Calculated properties

* Ge1 O4 Si1 (P2₁, monoclinic), (001)-oriented surface, slab thickness = 7.0 Å: DFT (PBEsol) avg. NN distance r_NN 1.628 Å, slab thickness d between the centres of the outermost atoms 6.515 Å, minimum nearest-neighbour distance 1.622 Å
* scandium aluminate (R3c, rhombohedral), (112̄0)-oriented surface, slab thickness = 7.6 Å: DFT (PBE) avg. NN distance r_NN 1.886 Å, slab thickness d between the centres of the outermost atoms 6.717 Å, minimum nearest-neighbour distance 1.810 Å
* Sc₄AlInN₆ (scandium aluminum indium nitride) (C2/m, monoclinic), (010)-oriented surface, slab thickness = 14.1 Å: DFT (PBEsol) avg. NN distance r_NN 2.109 Å, slab thickness d between the centres of the outermost atoms 12.38 Å, minimum nearest-neighbour distance 1.966 Å
* L12 lanthanum tristannide (Pm3̄m, cubic), (111)-oriented surface, slab thickness = 13.7 Å: DFT (PBEsol) avg. NN distance r_NN 3.268 Å, slab thickness d between the centres of the outermost atoms 10.99 Å, minimum nearest-neighbour distance 3.227 Å
* Sc₃AlN₄ (scandium aluminum nitride) (C2/m, monoclinic), (010)-oriented surface, slab thickness = 7.8 Å: DFT (PBE) avg. NN distance r_NN 2.043 Å, slab thickness d between the centres of the outermost atoms 6.170 Å, minimum nearest-neighbour distance 1.880 Å
* FeB-type TiSi (Pnma), (010) surface, 3.6 Å film: DFT (PBEsol) avg. NN distance r_NN 2.475 Å, slab thickness d between the centres of the outermost atoms 2.104 Å, minimum nearest-neighbour distance 2.390 Å
* nickel(II) sulfide (Fm3̄m, cubic), (001)-oriented surface, slab thickness = 18.6 Å: DFT (PBEsol) avg. NN distance r_NN 2.199 Å, slab thickness d between the centres of the outermost atoms 17.87 Å, minimum nearest-neighbour distance 2.139 Å
* Ag2GeS3 (Cmc21), (010) surface, 10.6 Å film: DFT (PBE) avg. NN distance r_NN 2.314 Å, slab thickness d between the centres of the outermost atoms 8.690 Å, minimum nearest-neighbour distance 2.148 Å
* WMoSe₄ (tungsten molybdenum selenide) (C2/m, monoclinic), 2D sheet, 3-layer slab: PBE+D3(BJ) avg. NN distance r_NN 2.530 Å, thickness d from the bottommost to the topmost atom 16.15 Å, mean spacing of neighbouring layers 6.392 Å
* rock-salt ScN (Fm-3m), (001) surface, 13.5 Å film: DFT (PBEsol) avg. NN distance r_NN 2.192 Å, slab thickness d between the centres of the outermost atoms 11.06 Å, minimum nearest-neighbour distance 2.162 Å
* niobium carbide, slab model of the (0001) surface, about 9 Å thick, with tantalum in place of the outermost niobium: DFT (PBE) avg. NN distance r_NN 2.100 Å, thickness d from the bottommost to the topmost atom 6.789 Å, distance from a substituent to the closest unsubstituted atom of the slab 2.052 Å
* L11 CoPt (R-3m), (10-10) surface, 4.7 Å film: DFT (PBE) avg. NN distance r_NN 2.479 Å, slab thickness d between the centres of the outermost atoms 3.502 Å, minimum nearest-neighbour distance 2.421 Å
* TaNbC2 (P-6m2), (11-20) surface, 9.2 Å film: DFT-LDA avg. NN distance r_NN 2.071 Å, slab thickness d between the centres of the outermost atoms 7.872 Å, minimum nearest-neighbour distance 2.005 Å
* As1 In3 P2 (I4̄m2, tetragonal), (100)-oriented surface, slab thickness = 4.3 Å: DFT (PBE) avg. NN distance r_NN 2.532 Å, slab thickness d between the centres of the outermost atoms 3.438 Å, minimum nearest-neighbour distance 2.505 Å
* TaP (I41md), (110) surface, 5.9 Å film: r2SCAN meta-GGA avg. NN distance r_NN 2.459 Å, slab thickness d between the centres of the outermost atoms 4.915 Å, minimum nearest-neighbour distance 2.353 Å
* NaCdSb (sodium cadmium antimonide) (Pnma, orthorhombic), (010)-oriented surface, slab thickness = 11.8 Å: r2SCAN meta-GGA avg. NN distance r_NN 2.959 Å, slab thickness d between the centres of the outermost atoms 9.907 Å, minimum nearest-neighbour distance 2.797 Å